crystal	symmetry	functional	net magnetization [μB/atom]
Ca2YTe3	P-3m1	r²SCAN	0.0